DFT results

## FeSb2F8 in C2/m
r²SCAN+rVV10 results
volume: 14.4 Å³/atom

## MgSc2Ir in P4/mmm
PET-OMAD-S (machine-learned potential) results
remark: doubtful: it relaxed to a cell whose proportions differ from the given one's by over 8%
volume: 19.7 Å³/atom